| crystal | space group | case | measured | functional | remark | E_vac − E_VBM [eV] |
|---|---|---|---|---|---|---|
| brucite MgH2O2 | P-3m1 | sheet, 5 layers | - | optB86b-vdW | - | 4.59 |
| rhombohedral TiSn2S3Se3 | R3 | ultrathin sheet, 1 ML | - | LDA | doubtful | 6.18 |
| trigonal BaMg2Sb2 | P-3m1 | (10-11) face, 7.4 Å thick film | - | GGA-PBE | - | 4.47 |
| rock salt lead(II) telluride | Fm-3m | (001) face, 12.9 Å thick film | PbTe (Fm-3m): ionisation energy 5 eV (photoemission threshold) | GGA-PBE | - | 4.75 |
| orthorhombic titania | Pnma | (010) face, 9.2 Å thick film | TiO2 (anatase, I41/amd): ionisation energy 7.3 eV (valence band maximum relative to vacuum) | r²SCAN | - | 7.66 |
| tetragonal Al3P2As | I-4m2 | (100) face, 7.9 Å thick film | - | r²SCAN+D3(BJ) | - | 5.85 |
| ordered GaSe0.5S0.5 | - | ultrathin sheet | - | LDA | doubtful | 6.26 |
| indium(III) antimonide | - | (110) face, 9.4 Å thick film | ionisation energy 4.77 eV (single crystal, (110) face, photoelectric threshold) | GGA-PBE | - | 4.57 |